Compound & Symmetry & System & Method & Remark & Result \\
\hline
orthorhombic ordered Sn$_{0.25}$Ge$_{0.75}$O$_{2}$ & Cmmm & uniaxially strained by -1.2% along [010] & PBEsol & - & directional harmonic mean hole mass ⟨1/m$_{h}$*⟩⁻¹ 1.319 m0; energy difference ΔE with respect to the unstrained lattice 2.082 meV atom⁻¹; uniaxial stress (+ tensile, − compressive) -5.201 GPa \\
monoclinic ordered ScGa$_{0.5}$Al$_{0.5}$O$_{3}$ & Cm & same cell size and shape as In$_{2}$GaAlO$_{6}$ & r2SCAN & doubtful: two programs disagree under PBEsol & directional harmonic mean hole mass ⟨1/m$_{h}$*⟩⁻¹ 2.438 m0 \\
monoclinic ordered AlP$_{0.5}$As$_{0.5}$ & Cm & - & PBEsol & - & directional harmonic mean hole mass ⟨1/m$_{h}$*⟩⁻¹ 0.283 m0 \\
rhombohedral ordered Ga$_{0.75}$In$_{0.25}$P & R3m & - & PBEsol & - & directional harmonic mean hole mass ⟨1/m$_{h}$*⟩⁻¹ 0.223 m0 \\
monoclinic ordered Hf$_{0.25}$Zr$_{0.5}$Ti$_{0.25}$O$_{2}$ & Cm & - & SCAN & - & directional harmonic mean hole mass ⟨1/m$_{h}$*⟩⁻¹ 3.416 m0 \\
CaIn2Se4 & I-42m & - & PBE+D3(BJ) & - & directional harmonic mean hole mass ⟨1/m$_{h}$*⟩⁻¹ 1.444 m0 \\
cubic Ge1 O3 Ti1 & Pm$\bar{3}$m & - & SCAN & doubtful & directional harmonic mean hole mass ⟨1/m$_{h}$*⟩⁻¹ 1.450 m0 \\
trigonal ordered W$_{0.5}$Mo$_{0.5}$S$_{1.75}$Se$_{0.25}$ & P3m1 & - & LDA & - & directional harmonic mean hole mass ⟨1/m$_{h}$*⟩⁻¹ 0.858 m0 \\